Calculated properties

## the gas-phase ion-pair formation e⁻ + NOI → NI⁺ + O⁻ + e⁻
B2GP-PLYP-D3(BJ)//ωB97X-D3(BJ) results
remark: not checked against measurements
thermodynamic energy threshold E_thr at 0 K: 14.01 eV

## α-cristobalite SiO2(101) with 4.9 single silanols per nm², etch step (*O)3SiCl + HF(g) + H2O(g) → (*O)2SiClF + *OH + H2O(g) (HF breaking the Si-O back bond, with H2O as the proton's relay), 1.63 nm² cell
RPBE//r2SCAN+rVV10 results
remark: not checked against measurements
coadsorption energy E_coads of both reactant molecules (negative = bound): -0.79 eV
overall reaction energy (isolated reactants to isolated products): 0.57 eV
net energy change from separated reactants to separated products at the best site located: -0.01 eV
energy of the adsorbed products relative to the separated reactants: 0.49 eV

## Cl on O's site in amorphous In-Zn oxide (In:Zn = 1:5), at an O site originally bonded to Zn at 1.96 Å, Zn at 1.98 Å, Zn at 2.00 Å, In at 2.23 Å
HSE06 results
remark: a learned potential made the glass; not checked against measurements; one site in one model
reaction energy Er for occupying the vacant O site from ½Cl₂ (charge state going from 0 to +1, electron chemical potential at the CBM, negative if downhill): -2.09 eV
reaction energy Er for occupying the vacant O site from ½Cl₂ (charge state going from +2 to +1, electron chemical potential at the CBM, negative if downhill): -2.28 eV

## OH-terminated α-Al₂O₃(0001) with 15.3 bridging OH nm⁻², band of the O-H stretch of OH bonded to two Al (the lower in wavenumber of 2 such; 4 modes per cell) at the reacting site before the step O-H* + HfI4 → O-HfI3* + HI, 1.4 nm² cell
PBEsol results
remark: such values missed their lab check in r2SCAN+rVV10
intensity-weighted average harmonic wavenumber: 3675 cm^-1